| Crystal | Space group | Theory | V/N [A^3/atom] |
|---|---|---|---|
| hexagonal B2Ce3Ni13 | P6/mmm, #191 | r2SCAN meta-GGA | 12.7 |